compound, case, functional, remark, result
amorphous In-Ga-Zn oxide (In:Ga:Zn = 2:3:1), "O atom (bonded to 2 Ga and 1 Zn; 3.08 Å from the defect) at an O vacancy holding one H (charge -1; as H on metal; the missing O was bonded to 1 In, 2 Ga and 1 Zn; nearest metals Ga at 1.6 Å, Ga at 1.8 Å, Zn at 2.5 Å, In at 2.8 Å and Ga at 3.3 Å)", r²SCAN, "not checked against measurements; a learned potential made the glass; metals trap two of the electrons, and in HSE06 such forms are almost never as stable as charge +1; without the cell's charged background, about 0.2 eV higher per unit of positive charge; with the core hole its sign may differ", initial-state contribution to the O 1s binding energy shift from the average over O atoms in the defect-free film -0.42 eV; defect-induced initial-state shift in the O 1s binding energy of the same atom -0.64 eV
Al2O3 layer on the (001) surface of germanium, Al atom (bonded to 4 O at 1.87 to 2.08 Å; 1.7 Å from the defect's centre; 5.1 Å into the amorphous Al2O3 from the interface) at an O vacancy (charge 0; 3.5 Å into the amorphous Al2O3 from the interface) in a stack, HSE, one small model of the interface, ground-state Al partial charge from intrinsic atomic orbitals 1.03 e
isolated F atom on unsupported monolayer MoS2 (1H phase) with one upper-surface S vacancy, -, HSE06-D3(BJ) on r²SCAN+rVV10 geometries, barely checked against measurements, "adsorption energy at the most favorable site (isolated-atom reference, positive if exothermic) 4.27 eV; ΔE relative to ½ F2, deepest site -3.52 eV; change in adsorption energy from the pristine sheet to the deepest site, negative if more strongly bound -3.14 eV"
"Gd-substituted Pbca HfO2 (antipolar orthorhombic), Gd/(all cations) = 12.5%, compensating O vacancy site fraction = 3.12%", "lattice-matched to the polar phase's (001) plane under +2% biaxial strain, own minimum-energy orientation, cation disorder from a single Hf28Gd4O62 SQS", r²SCAN+rVV10, not checked against measurements, ΔE vs. polar Pca21 film -18.7 meV per formula unit
(-111) facet of HfF4, "ligand transfer F* + AlCl(CH3)2 → Cl* + AlF(CH3)2, which hands Cl to a top Hf atom (originally bonded to 6 F), surface unit cell of 1.78 nm²", transition-state theory on ωB97M-V//r²SCAN+rVV10, r2SCAN+rVV10 missed its lab check on barriers; a higher saddle may lie on the way; a lower path may exist; the products lie above the transition state, "log10 k (k in s⁻¹) at 150 °C, starting from the adsorbed state 10.8; log10 k (k in s⁻¹) at 250 °C, starting from the adsorbed state 11.1; log10 k (k in s⁻¹) at 350 °C, starting from the adsorbed state 11.3"
In–O bond cleavage in InCl2(H2O)-OIn(OH)2(H2O) (a cluster model of In2O3) by OH⁻ in aqueous solution, "3 additional explicit water molecules, 1 M etchant, hydrolysis", ωB97M-V/SMD//B3LYP-D4, "this method missed its lab check; includes the metal's uptake of water; the metal may hold too few waters; forms with a further bridge, which can be much lower, were left out", "relative Gibbs energy of the pre-reactive complex (25 °C, separated reactants as zero) -79.8 kJ mol⁻¹; G(TS) − ΣG(isolated reactants) for In–O bond cleavage at 25 °C -51.0 kJ mol⁻¹; ΔGPC relative to isolated reactants (T = 25 °C) -57.9 kJ mol⁻¹"
amorphous In-Ga-Zn-O (In:Ga:Zn = 10:1:1), "In atom (with a share of the trapped electrons; neighbours O at 2.14, 2.14, 2.17 and 2.20 Å; nearest metal Ga at 2.76 Å; 1.41 Å from the defect) at an O vacancy (charge 0; the missing O was bonded to 2 In, 1 Ga and 1 Zn; nearest metals In at 1.4 Å, Ga at 1.7 Å, In at 2.5 Å, Zn at 2.6 Å and In at 3.5 Å)", LAK ΔSCF on r²SCAN geometries, not checked against measurements; a learned potential made the glass, ΔBE(In 3d) relative to the In mean in the defect-free film -0.68 eV
amorphous In-Zn mixed oxide with a molar In-to-Zn ratio of 1:3, "O atom (bonded to 1 In and 3 Zn; 3.77 Å from the defect) at an O vacancy (charge +2; the missing O was bonded to 4 Zn; nearest metals Zn at 1.8 Å, Zn at 1.9 Å, Zn at 2.0 Å, Zn at 2.1 Å and Zn at 3.0 Å)", r²SCAN, such values missed their lab check; a learned potential made the glass, oxygen-17 quadrupolar coupling C_Q -2.58 MHz; electric field gradient asymmetry parameter 0.44
"adsorbed CHCCHCHC → adsorbed CCHCHCC + adsorbed H on η2-CuAl(001) with Al/Cu termination, lattice axes labelled so that b < c < a", -, harmonic transition-state theory on rev-vdW-DF2, this method missed its lab check on barriers, "log10(kf/s⁻¹) at 200 °C 2.2; log10(kf/s⁻¹) at 300 °C 4.2; log10(kf/s⁻¹) at 400 °C 5.6; log10(k_rev/s⁻¹) at 300 °C, per site at unit coverages 6.0"
R3m InGaZnO4 with Ti substituted for 4% of the In atoms (4.9×10²⁰ cm⁻³), "crystalline, Ga and Zn in distinct layers, ordered neutral dopants, lattice constants fixed at pristine r2SCAN values, SOC neglected", TASK on r²SCAN geometries, "not checked against measurements; one dopant per cell can't show mixed charge states; dopant states pin the Fermi level, so the carrier count is an estimate", number of conduction electrons per impurity atom 0.84
"aqueous conversion of [Bi(C6H5O2)(H2O)6]²⁺ (distorted pentagonal bipyramidal, singlet, ligand bound by 1 phenolic O, protonated at phenolic O) to [Bi(C6H5O2)(H2O)5]²⁺ (pentagonal bipyramidal, singlet, ligand bound by 1 phenolic O and 1 phenolic OH, protonated at coordinated phenolic O)", "balanced by liquid water; ligand, in any protonation state: catecholate", LC-ωPBE-D3(BJ)/SMD//B3LYP-D4 with no outer waters, not checked against measurements, ΔG°(25 °C) -17.5 kJ mol⁻¹
m-HfO2, "silicon atom occupying a hafnium lattice site next to a vacancy on the oxygen sublattice (SiHf–VO), O sublattice position coordinated by 3 Hf atoms, mean separation 2.08 Å, total spin magnetization 1 μB (charge state +1), 0 μB (charge state 0), metastable state of the +1 defect", HSE, one charge is never the lowest (negative U); the host also self-traps holes; such energies were too low in their lab check, classical (Franck-Condon) emission energy for radiative hole capture at charge 0 1.89 eV; vertical photoionisation energy for hole release from charge state +1 4.89 eV
tetragonal (P42/nmc) HfO2 with Al on 3.12% of the cation sites and H on 1.56% of the anion sites, "stress-free, one quasi-random Hf31AlO63H cell", r²SCAN, "not checked against measurements; the tetragonal cell is distorted, and is tetragonal only on average", ⟨ε∞⟩ 4.64
the aqueous cleavage of the Si-Si bond of Si(OH)3-Si(SiH3)3 (a cluster model of silicon) by HF, "3 further explicit waters, etchant at 1 mol/L, associative path", ωB97M-V/SMD//B3LYP-D4, this method missed its lab check, in vacuo electronic energy contribution to the free energy of activation at 25 °C 8.4 kJ mol⁻¹; implicit solvation contribution to the free energy barrier at 25 °C -23.3 kJ mol⁻¹; contribution of the zero-point energy change to the free energy of activation at 25 °C 12.8 kJ mol⁻¹; thermal enthalpy component of the free energy barrier at 25 °C -2.4 kJ mol⁻¹; −TΔS‡ at 25 °C 56.5 kJ mol⁻¹
gas-phase dissociation CoCp(CO)(SMe2)⁺ → CoCp(SMe2) + CO⁺, -, ωB97M-V//ωB97X-D3(BJ), not checked against measurements; the double hybrid and the other functionals disagree, energy change on dissociation at 0 K 9.43 eV
monoclinic ZrO2, "ruthenium atom occupying a zirconium lattice site (RuZr), charge 0, spin 1, about C1 symmetry, nucleus: O with 1 Ru at 1.98 Å and 2 Zr at 2.07 to 2.09 Å, 1.98 Å from the atom with the most spin", r²SCAN on HSE06 geometries, -, nuclear quadrupole coupling constant of ¹⁷O -4.47 MHz; net unpaired spin inside the atomic Voronoi polyhedron 0.015 electrons